Calculated properties

orthorhombic BaTeSe3 in #62, (001) surface plane, outermost layer Se, subsurface Ba, from the bulk band edges / r2SCAN+rVV10 / ionization potential 4.8 eV
Sc2ZnS4 thiospinel, (111) surface plane, outermost layer a half layer of Sc, subsurface Zn, from the bulk band edges / DFT (r2SCAN) / ionization potential 4.8 eV